formula, space group, case, method, remark, result
"initially bare tetragonal SrTiO3(001), SrO-ended, after replacing 2.5 O per nm² by 2 F each", -, "reaction O(surface) + F2(g) → 2 F(surface) + 1/2 O2(g), 1.21 nm² cell", rev-vdW-DF2//r2SCAN+rVV10, not checked against measurements, mean reaction energy (from zero up to this coverage) -5.46 eV
the reaction CH3C(O)2CHC(O)O* + O* → CH3C(O)2CC(O)O* + OH* on Rh(100), -, -, rev-vdW-DF2, this method missed its lab check, activation barrier from the separately adsorbed reactants 1.70 eV
amorphous HfO2 on monolayer WSe2, -, O atom (bonded to 3 Hf at 2.03 to 2.18 Å; 2.7 Å from the defect's centre; 6.3 Å into the amorphous HfO2 from the other interface) at interstitial H (charge -1; 6.6 Å into the amorphous HfO2 from the interface) in a stack, HSE06 ΔSCF on HSE06+D3(BJ) geometries, atoms' shifts narrowly missed their lab check; one small model of the interface; includes a wider rearrangement of the stack, core-level O 1s binding-energy shift (relative to the mean line inside the amorphous HfO2 without the defect) -0.11 eV
Be-doped 3C-SiC (F-43m) with 3.12% of the C sites substituted (1.5×10²¹ cm⁻³), -, "periodic dopant array, charge state q = 0, cell fixed to the undoped r2SCAN lattice, local symmetry -42m, no SOC", TASK on r2SCAN geometries, "not checked against measurements; another form is close in energy, and other methods may prefer it", magnetic moment per dopant 2 μB; magnetic moment on Be 0.44 μB; magnetic moment on Be's neighbors 0.41 μB
rearranged form of amorphous Al2O3 with F, -, "one impact of a neutral 15 eV Ar atom, incident along the normal, aimed at a point 0.1 Å from the highest atom, which is F, on a line that passes 0.07 Å from F 1.3 Å above the top and 0.98 Å from Al at the top, slab at 0 K, at the moment of the greatest force on the projectile", r2SCAN molecular dynamics, "the total energy wasn't well conserved; one trajectory, not a mean; a learned potential made the glass", kinetic energy of the projectile 6.12 eV
[Hg(C3H4N2)2(H2O)2]2+ cation in aqueous media, -, "distorted seesaw, singlet, ligand bound by 2 ring N, protonated at ring N ×2; ligand, in any protonation state: pyrazole", ωB97M-V/SMD//B3LYP-D4 with no outer waters, -, Wiberg bond order from Hg to the ligand's ring N 0.39
SiO2 on Si0.75Ge0.25(001) pseudomorphic to Si, -, "Si dangling bond (backed by two Si and one Ge, a model of the Pb1 centre) near the interface, 1.0 Å into the Si0.75Ge0.25 from interface 1, total charge 0, reaction: Si-F + H2O → Si-OH + HF", r2SCAN+rVV10, one path at one site in one model; a higher saddle may be missing; not checked against measurements, forward barrier 1.38 eV; reverse barrier 1.00 eV
"In_Zn-doped Zn2SnO4 (P4122) at 3.12% Zn-site occupancy, 7.7×10²⁰ cm⁻³", -, "periodic array of neutral dopants, site beside 6 O, at the undoped r2SCAN lattice, a competing form, moved to the site beside 4 O, site symmetry 2", r2SCAN meta-GGA, not checked against measurements, energy relative to the preferred form with site symmetry 2 0.08 eV; mean nearest-neighbor distance of In 2.058 Å; shortest nearest-neighbor distance of In 2.045 Å; longest nearest-neighbor distance of In 2.071 Å; displacement of In from the lattice site 0.01 Å
gas-phase protolysis Co(EtCp)2 + CH3OH → Co(CH3O)(EtCp) + EtCpH, -, EtCpH: 1-ethylcyclopentadiene, PW6B95-D3(BJ)//ωB97X-D3(BJ), the same calculation in ωB97M-V missed its lab check on transition metals' reaction enthalpies, reaction enthalpy at 298 K 104.9 kJ/mol
"fluorinated wurtzite ZnO(10-10), with 11.9 F per nm²", -, "F atom (bonded to C; one of 6 alike) of intact adsorbed hexafluoroacetylacetone (enol), coverage 0.75 per nm²", HSE06 ΔSCF on r2SCAN+rVV10 geometries, "its lab check passed, but had no case like this; the surface is metastable, as it has a lower form; at best metastable, as a reacted form is lower; a bond of the surface opens", "core-level F 1s binding energy (from the vacuum level of the adsorbate-free surface, calibrated to one measured line) 694.75 eV"
GaN(0001) with 3 F per 4 outermost Ga atoms, -, "reaction Ga(NMe2)* + F* + HNMe2(g) → Ga(NMe2)2* + HF(g) at a top Ga atom (originally bonded to 3 N and 3 F), 1.40 nm^2 surface supercell", ωB97M-V//r2SCAN+rVV10, not checked against measurements; a state may be metastable; the polar slab has an unscreened field, reaction energy of the ligand's uptake 0.31 eV
the reaction C2H6* → C2H5* + H* on Ir(100), -, -, RPBE//rev-vdW-DF2, not checked against measurements, reaction energy (each species adsorbed separately) -0.13 eV
reaction Zr(CH3NCH2)(N(CH3)2)2(Cp)* → Zr(N(CH3)2)2(Cp)* + CH3NCH2* on Al-terminated D023-ZrAl3(110), -, -, r2SCAN+rVV10//rev-vdW-DF2, the same calculation in rev-vdW-DF2 missed its lab check, activation barrier from the adsorbed reactant 0.66 eV
Gd-doped antipolar orthorhombic Pbca Hf0.5Zr0.5O2 with 12.5% Gd on the cation sites and 3.12% charge-compensating O vacancies on the O sites, -, "polar-phase (111) in-plane lattice, ε∥ = -2%, this phase in its lowest-energy epitaxial orientation, single quasirandom Hf14Zr14Gd4O62 supercell", r2SCAN+rVV10, -, effective coordination number of O 3.4; mean bond length of O 2.137 Å
gas-phase dissociative electron attachment e⁻ + Pt(OH)(dmap) → Pt(OH) + dmap⁻, -, dmap: 1-dimethylamino-2-propoxo, ωB97M-V//ωB97X-D3(BJ), not checked against measurements, thermochemical threshold energy at 0 K 2.26 eV
rocksalt magnesia, -, "Au replacing Mg (AuMg), charge +1, spin 1, about Oh symmetry, nucleus: Mg with 6 O at 2.06 to 2.10 Å, 4.26 Å from the atom with the most spin, mean of 6 alike", DD-PBE0 on HSE06 geometries, -, quadrupole coupling eQVzz/h of ²⁵Mg 0.31 MHz; net spin on the atom (in its Voronoi cell) 0.009 electrons
"surface reaction CH3NHCH2_ads → CH3NHCH_ads + H_ads on CoSi2(110), Co/Si termination", -, -, r2SCAN+rVV10//rev-vdW-DF2, not checked against measurements, reaction energy (each species adsorbed separately) 0.23 eV
clean (111) facet of bixbyite-structured In2O3, -, "Si atom (in Cl2HSi; bonded to H and 2 Cl, and to O of the surface) of reacted SiHCl3 (split into Cl2HSi (on O) and Cl (on In)), surface coverage 0.56 nm⁻²", r2SCAN on r2SCAN+rVV10 geometries, other products may be lower, "Bader charge of Si (ground state) 2.90 e; Bader charge of Si (with the core hole, counting its charge) 2.45 e; adsorbate's gain of Bader electrons with the core hole (which overstates the charge transfer) 0.32"
P21/c monoclinic phase of Hf0.5Zr0.5O2 with Li dopants at 6.25% of cation sites and charge-neutralizing O vacancies at 4.69% of sites, -, "zero pressure, one Hf15Zr15Li2O61 SQS", r2SCAN meta-GGA, not checked against measurements, mean optical permittivity 4.52
3C-SiC, F-43m, "Fe on Si's site, 3C polytype, charge -1, spin 5/2, about Td symmetry, nucleus: Fe with 4 C at 2.00 to 2.01 Å, part of the defect and with the most spin", PBEsol on HSE06 geometries, "transition-metal guests' couplings missed their lab check; the orbital term is left out, and may be large", isotropic ⁵⁷Fe hyperfine coupling a -7.02 MHz; axial ⁵⁷Fe hyperfine coupling b (A∥ = a + 2b) 0.00 MHz
gaseous AlCl(NMe3), -, name: chloro(trimethylamine)aluminium, G0W0@ωB97X-D3(BJ)//ωB97X-D3(BJ), not checked against measurements, "binding energy of occupied level 14 (counted from the highest, with levels of like energy grouped) 29.8 eV"
non-crystalline Ga-Zn oxide of metal composition Ga:Zn = 1:1, -, "Ga atom (with a share of the trapped electrons; neighbours O at 1.88, 1.90 and 1.91 Å; nearest metal Ga at 2.41 Å; 4.21 Å from the defect) at interstitial H (charge -1; as a hydroxyl; nearest metals Zn at 2.2 Å, Zn at 2.5 Å, Ga at 2.7 Å, Ga at 2.8 Å and Ga at 3.0 Å)", r2SCAN meta-GGA, a learned potential made the glass; metals trap two of the electrons, gain of s electrons in the atom's sphere (relative to the same atom without the defect) 0.10
reaction [Pt(OH)4(H2O)2] + C2H4O2 ⇌ [Pt(C2H3O2)(OH)3(H2O)2] + H2O in aqueous solution, -, "ligand, in any protonation state: acetate", PBE0-D3(BJ)/SMD//B3LYP-D4 with no outer waters, "not checked against measurements, and ωB97M-V/SMD's mean absolute error on binding constants is 9.3 log units", log10 of the equilibrium constant at 25 °C 7.1
HfZrO4, Pc, "F on O's site next to La on Hf's site, polar orthorhombic phase, Hf and Zr in alternate (001) planes, charge -1, spin 1/2, on the O site with 1 Hf and 2 Zr at a mean 2.11 Å, about C1 symmetry, nucleus: O with 2 Zr at 2.14 to 2.15 Å and 2 Hf at 2.14 to 2.19 Å, 2.15 Å from the atom with the most spin", HSE06 hybrid DFT, -, principal ¹⁷O hyperfine value (smallest in size) 3.05 MHz; principal ¹⁷O hyperfine value (middle in size) 4.56 MHz; principal ¹⁷O hyperfine value (largest in size) -17.5 MHz; core-polarization part of the isotropic ¹⁷O hyperfine coupling 4.08 MHz
hydroxylated hexagonal La2O3(0001) surface at a coverage of 10.0 OH nm⁻², -, "surface O atom (bonded to H and 2 La, and to Al of the adsorbate; 0.2 Å above the adsorbate-free surface's top heavy atom) beside the adsorbed product of the step O-AlMeCl* + H2O → O-AlCl(OH)* + CH4 (earlier: AlMe2Cl monomer binds at O-H and loses Me as CH4), surface coverage 0.83 nm⁻²", PBEsol ΔSCF on r2SCAN+rVV10 geometries, "its lab check passed, but had no case like this; one of several forms of this termination; the surface is metastable, as it has a lower form; the product may have lower forms; a little less sure, as it converged slowly", "core-level O 1s binding energy (from the vacuum level of the adsorbate-free surface, calibrated to one measured line) 535.69 eV"
gaseous Rh(acac), -, name: (acetylacetonato)rhodium, CCSD(T)//ωB97X-D3(BJ), not checked against measurements; a ground state's spin is unsure, vertical ionization energy 7.06 eV; adiabatic ionization energy 6.93 eV
Cu monomer on Zn(0001), -, -, transition-state theory on RPBE with r2SCAN+rVV10's prefactor, "the same calculation in r2SCAN+rVV10 missed its lab check on barriers; only a scale, as the barrier is under 3 kT", rate per path of hopping in the easiest direction (25 °C) 2.2e+11 s⁻¹; rate per path of hopping in the easiest direction (100 °C) 3.5e+11 s⁻¹; rate per path of hopping in the easiest direction (250 °C) 6e+11 s⁻¹; rate per path of hopping in the easiest direction (400 °C) 8e+11 s⁻¹
"bare Ge(111), with adatoms and rest atoms (2×2)", -, "etch step COF2(g) → COF (on 1 Ge) + F (on 1 Ge) (COF2 breaking its C-F bond), supercell cross-section 1.66 nm²", transition-state theory on r2SCAN+rVV10, not checked against measurements; other bonds change too, "log10 of the rate of crossing the barrier in s⁻¹ (from the gas at 1 Torr, per free site, 25 °C) 2.5; log10 of the rate of crossing the barrier in s⁻¹ (from the gas at 1 Torr, per free site, 250 °C) 2.0; log10 of the rate of crossing the barrier in s⁻¹ (from the gas at 1 Torr, per free site, 600 °C) 2.0"
O dangling bond backed by a single Al near the interface of amorphous Al2O3 deposited on monolayer MoS2, -, "0.9 Å into the amorphous Al2O3 from interface 2, total charge 0, reaction: O-H + H′2 → O-H′ + HH′", r2SCAN+rVV10, one path at one site in one model; not checked against measurements, energy of the initial state relative to the neutral passivated site alone and H2 in the gas 0.03 eV; energy of the transition state relative to the neutral passivated site alone and H2 in the gas 1.81 eV; energy of the final state relative to the neutral passivated site alone and H2 in the gas 0.03 eV
tetragonal (P42/nmc) ZrO2 with Nd on 6.25% of the cation sites and compensating vacancies on 1.56% of the O sites, -, "clamped to the polar phase's (111) plane at +2% biaxial strain, in its own lowest orientation, one quasi-random Zr30Nd2O63 cell", HSE06 on r2SCAN+rVV10 geometries, "the same calculation in r2SCAN+rVV10 missed its lab check; the tetragonal cell is distorted, and is tetragonal only on average", energy relative to the polar Pca21 film -14.0 meV per formula unit
O vacancy close to the Si(001)/Si2N2O interface, -, "site in the amorphous Si2N2O film, 1.8 Å off interface 2, CN = 2 (Si)", HSE06 hybrid DFT, one site in one model; the defect moves or rebonds away from this site; its rebonding leaves an atom further out short of a bond; this method missed its lab check, transition level above valence band of Si (+1/0) 0.65 eV; transition level below conduction band of Si (+1/0) 0.48 eV
an N dangling bond (backed by three Ga) with Se in place of the N near the interface of Si3N4 on the polar faces of Al0.25Ga0.75N, -, "1.0 Å into the Al0.25Ga0.75N from interface 2, the N face, (000-1), of Al0.25Ga0.75N against Si3N4", HSE06 hybrid DFT, one site in one model; not checked against measurements, passivation reaction energy (negative if exothermic) exchanging atoms with trigonal Se and N2 molecules (Fermi level at mid-gap of Al0.25Ga0.75N) -0.50 eV